DFT results

Formula & Symmetry & System & Method & Remark & Defect formation energy [eV] \\
\hline
ordered W1.5Mo0.5SiC3 & P3m1, #156 & neutral point defect V_C (site 6 of 6), relative to the pure elements, supercell of 48 atoms & r2SCAN+SOC & doubtful: it includes the strain energy of another functional's geometry & 0.28 \\
HfTi2NbN4 & P4mm, #99 & neutral point defect V_Ti (site 1 of 2), relative to the pure elements, supercell of 32 atoms & rev-vdW-DF2 & doubtful: it includes the strain energy of another functional's geometry & 2.99 \\
Sc2In3GaN6 & C2/m, #12 & neutral point defect V_In (site 2 of 2), relative to the pure elements, supercell of 36 atoms & r2SCAN & - & 4.26 \\
Na3Mn2SbO6 & C2/m & neutral Mn vacancy, 48-atom cell, from the pure elements & r2SCAN & - & 2.43 \\
LaAg3In2 & P6_3/mmc, #194 & neutral point defect La_In, relative to the pure elements, supercell of 36 atoms & HSE06 & doubtful: it includes the strain energy of another functional's geometry & 0.84 \\
Ti2Mn2Ir2AlGe & P-4m2, #115 & neutral point defect V_Ge, relative to the pure elements, supercell of 32 atoms & SevenNet-0 (machine-learned potential) & - & 1.47 \\
ordered In0.25Al0.75P0.75As0.25 & Pmm2, #25 & neutral point defect P_As, relative to the pure elements, supercell of 64 atoms & PET-OMat-S (machine-learned potential) & - & -0.29 \\
Sc2HfIr9 & P4/mmm, #123 & neutral point defect N_i, relative to the pure elements, supercell of 24 atoms & HSE06 & doubtful: it includes the strain energy of another functional's geometry & 0.59 \\
Hf2Pd & Fd-3m, #227 & neutral point defect V_Pd, Pd-rich case, periodic cell with 24 atoms & TM & doubtful: it includes the strain energy of another functional's geometry & 3.11 \\
Sb2SeTe2 & P-1, #2 & neutral point defect V_Sb (next to 1 Se and 5 Te), relative to the pure elements, supercell of 30 atoms & rev-vdW-DF2 & doubtful: it includes the strain energy of another functional's geometry & 1.44 \\
PtPd & P-6m2, #187 & neutral point defect V_Pd, Pt-rich case, periodic cell with 36 atoms & PET-OMAD-S (machine-learned potential) & - & 1.12 \\
ordered InP0.25As0.5Sb0.25 & P-4m2, #115 & neutral point defect Sb_i, relative to the pure elements, supercell of 32 atoms & MS-B86bl & doubtful: it includes the strain energy of another functional's geometry & 2.82 \\
Ta2Pd9Zn & P4/mmm, #123 & neutral point defect Pd_Ta, relative to the pure elements, supercell of 24 atoms & BEEF-vdW & doubtful: it includes the strain energy of another functional's geometry & 1.35 \\
BaMg2AuZn & I4mm, #107 & neutral point defect Ba_Mg, relative to the pure elements, supercell of 25 atoms & PBEsol & - & 0.72 \\
Ca2HgBr6 & C2/m & neutral Br vacancy (next to 1 Ca and 2 Hg), 27-atom cell, from the pure elements & HSE06+D3(BJ) & doubtful: it includes the strain energy of another functional's geometry & 3.13 \\
MnSbTe & - & neutral point defect V_Sb in a sheet, relative to the pure elements, supercell of 36 atoms & HSE06 & doubtful: it includes the strain energy of another functional's geometry & 0.12 \\
LaPdGeP & P4/nmm & neutral P vacancy, 32-atom cell, from the pure elements & r2SCAN+rVV10 & - & 1.67 \\
ordered ZnS0.125Se0.875 & P3m1, #156 & neutral point defect V_Zn (site 8 of 8), relative to the pure elements, supercell of 48 atoms & r2SCAN+D3(BJ)-ATM & - & 4.20 \\
CaMgF4 & C2/c & neutral Mg vacancy, 24-atom cell, from the pure elements & MACE-MPA-0 (machine-learned potential) & - & 11.26 \\
ordered Ta0.25Nb0.75P & P1, #1 & neutral point defect V_P (site 4 of 5), relative to the pure elements, supercell of 32 atoms & N12 & doubtful: it includes the strain energy of another functional's geometry & 4.88 \\
ordered Ga0.8Al0.2Sb & I-4m2, #119 & neutral point defect Sb_Al, relative to the pure elements, supercell of 50 atoms & r2SCAN & doubtful & 2.05 \\
MgNi3 & P-4m2, #115 & neutral point defect Mg_Ni (16-fold site), Mg-rich case, periodic cell with 24 atoms & MS-B86bl & doubtful: it includes the strain energy of another functional's geometry & -1.30 \\
Sr2Cu2SSeF2 & P4mm, #99 & neutral point defect Cu_Se, relative to the pure elements, supercell of 32 atoms & WC & doubtful: it includes the strain energy of another functional's geometry & 4.03 \\
NbMo2Pt & P4_2/mmc, #131 & neutral point defect V_Mo, relative to the pure elements, supercell of 32 atoms & optPBE-vdW & doubtful: it includes the strain energy of another functional's geometry & 2.01 \\
quadruple perovskite YFe4Cu3O12 & Im-3 & neutral Cu vacancy, 40-atom cell, from the pure elements & r2SCAN & doubtful & 2.51 \\
RbTi5Se8 & C2/m, #12 & neutral point defect V_Se (site 1 of 4), relative to the pure elements, supercell of 28 atoms & LDA & doubtful: it includes the strain energy of another functional's geometry & 3.69 \\
InGa4AlSb6 & P2 & neutral Ga vacancy (site 1 of 2), 24-atom cell, from the pure elements & PET-OMAD-S (machine-learned potential) & - & 2.13 \\
Sc3NiGa3Si2 & P31m, #157 & neutral point defect Ni_Si, relative to the pure elements, supercell of 27 atoms & TM & doubtful: it includes the strain energy of another functional's geometry & 0.06 \\
Nb4WC2N3 & P-6m2, #187 & neutral point defect Nb_W, relative to the pure elements, supercell of 40 atoms & r2SCAN & - & -2.03 \\
ordered Hf0.6Zr0.4S1.2Te0.8 & P1, #1 & neutral point defect V_S (site 4 of 6), relative to the pure elements, supercell of 30 atoms & r2SCAN & doubtful: it includes the strain energy of another functional's geometry & 3.92 \\
Hg2Zn4SeTe5 & P3m1, #156 & neutral point defect V_Te (site 2 of 5), relative to the pure elements, supercell of 48 atoms & AM05 & doubtful: it includes the strain energy of another functional's geometry & 1.66 \\
In2Al3BAs6 & Cm, #8 & neutral point defect V_Al (site 1 of 3), relative to the pure elements, supercell of 36 atoms & LDA & - & 3.51 \\